Simulation summary

HSEsol gives ordered MgTe0.5S0.5 (I-42d) a calculated bandgap energy of 3.3 eV.

r2SCAN+U gives FeHPO3 (Pmn21) an enthalpy of formation of -1.7 eV atom⁻¹.

DFT (PBEsol) gives lithium calcium hafnium oxide (Li2CaHfO4) (I-4m2) an atomic volume of 12 A^3/atom.

r2SCAN meta-GGA gives the U-Pd-In compound U2Pd2In (P4/mbm) an enthalpy of formation of -0.5 eV atom⁻¹.

r2SCAN+U+rVV10 gives cobalt ruthenium chloride (CoRuCl6) (R3) a max. atomic moment of 2.63 μ_B and a μ_0M_s of 0.06 T.

r2SCAN meta-GGA predicts that the Ni-Zn-Ga compound Ni4Zn3Ga (P4/mmm) has an enthalpy of formation of -0.3 eV atom⁻¹.

PBEsol+DMFT at 600 K with J = 0.45 eV predicts that lanthanum nickel aluminum oxide (La2NiAlO6) (C2/m) (j: 0.45, double counting: following, kelvin: 600) has a share of the density of states projected onto magnetic ions at the poorer gap edge in dynamical mean-field theory (0 if there is no gap or a wide band sets it) of 50 %.

r2SCAN meta-GGA predicts that silver antimonide (Ag3Sb) (Fm-3m) has a magnetization M of 0.0 μ_B/atom.

r2SCAN meta-GGA predicts that yttrium selenide (YSe2) (P2_1/c) has a B0 of 74 GPa.

DFT (PBE) predicts that the Hf-Ga compound Hf2Ga3 (Fdd2) has a ρ_calc of 10.55 g/cm³, an energy above the convex hull of competing phases of -14 meV atom⁻¹, a cohesive energy per atom of 4.63 eV atom⁻¹ and an electronic DOS g(EF) of 0.47 per eV per atom.

HSE06 hybrid DFT gives Ta3O4 (P-31m) a calculated bandgap energy of 1.6 eV.

r2SCAN+rVV10 predicts that Ni3Cr2S6 (R-3) has a magnetization M of 0.4 μ_B/atom.

DFT (PBE) gives B20 MnSi (P2_13) a ρ_calc of 5.98 g/cm³, a cohesive energy per atom of 4.68 eV atom⁻¹ and an electronic DOS g(EF) of 0.55 per eV per atom. In the lab, it shows a density of 5.826 g/cm³ (X-ray).

r2SCAN+rVV10 predicts that sodium manganese osmium hydride (Na3Mn2OsH9) (R32) has a magnetization M of 0.0 μ_B/atom.

r2SCAN meta-GGA predicts that cesium lithium titanium oxide (Cs2Li2TiO4) (P-1) has an atomic volume of 17 A^3/atom.

DFT (PBEsol) predicts that lithium molybdenum nitride (LiMoN2) (R3m) has an atomic volume of 9 A^3/atom.

r2SCAN+U+rVV10 predicts that Cs3Co2W2Cl13 (Cm) has an enthalpy of formation of -1.5 eV atom⁻¹.

DFT (PBE) gives LiAgMgS2 (Pbcn) an enthalpy of formation of -0.9 eV atom⁻¹.

r2SCAN meta-GGA gives potassium aluminum chromium oxide (KAlCr2O8) (P-3m1) an enthalpy of formation of -2.2 eV atom⁻¹.

r2SCAN meta-GGA gives U3P3S (R3c) an atomic volume of 21 A^3/atom.

r2SCAN+rVV10 predicts that Br1 Cs1 O3 Sb2 (R3m) has an atomic volume of 26 A^3/atom.

HSE06 with spin-orbit coupling predicts that NaAuO2 (C2/m) has a calculated bandgap energy of 3.0 eV.

HSE06, with the vacuum from r2SCAN predicts that the (0001) facet of titanium tin oxide (TiSnO3) (R-3) (against: water) has an IP (HSE06) of 5.36 eV and an E_vac − EC (HSE06) of 2.85 eV.

r2SCAN meta-GGA predicts that hafnium titanium carbide (HfTi8C) (P6_3/mmc) has an enthalpy of formation of -0.2 eV atom⁻¹.

HSEsol predicts that sodium barium indium phosphide (NaBaInP2) (I-4m2) has an enthalpy of formation of -0.7 eV atom⁻¹.

r2SCAN meta-GGA predicts that cerium manganese silicide (CeMn2Si2) (I4/mmm) (remark: the magnetic order is undecided) has a max. atomic moment of 3.44 μ_B, a μ_0M_s of 0.14 T, a magnitude of the spin polarization at the Fermi level of 21 % and an energy gain of the FM state over the most stable alternative spin configuration of -98 meV per magnetic atom.

DFT (PBE) predicts that the Ba-Mg-Au compound BaMgAu (Pnma) has an atomic volume of 30 A^3/atom.

r2SCAN meta-GGA predicts that the Co-Pt compound Co3Pt (I4/mmm) has a max. atomic moment of 2.12 μ_B, a μ_0M_s of 1.50 T, a magnitude of the spin polarization at the Fermi level of 70 % and an energy gain of the FM state over the most stable alternative spin configuration of 155.8 meV per magnetic atom. As measured, Co3Pt (phase not stated) has a saturation magnetisation of 1.382 T.

G0W0 with the Bethe-Salpeter equation (from r2SCAN) gives barium strontium chloride (Ba2SrCl6) (Immm) (remark: estimated for the indirect exciton, with the direct one at 7.40 eV) a calculated Eg^opt (G0W0+BSE) of 7.28 eV.

r2SCAN meta-GGA predicts that nickel iron sulfide (Ni11Fe4S16) (I-42m) has a max. atomic moment of 3.18 μ_B, a μ_0M_s of 0.00 T, a magnitude of the spin polarization at the Fermi level of 80 % and an energy gain of the FM state over the most stable alternative spin configuration of 25 meV per magnetic atom.

HSEsol gives sodium lanthanum selenide (NaLaSe2) (R-3m) a magnetization M of 0.0 μ_B/atom.

the learned potential PET-OMATPES, at its own relaxed structure and not DFT's predicts that Cs1 Fe1 O6 Si2 (P1) has a MLIP-relaxed volume of 17.31 A^3/atom, a MLIP formation energy (MLIP-relaxed structures) of -2.528 eV atom⁻¹ and a formation energy with respect to competing phases, with relaxations and energies from the same ML interatomic potential of 40 meV atom⁻¹.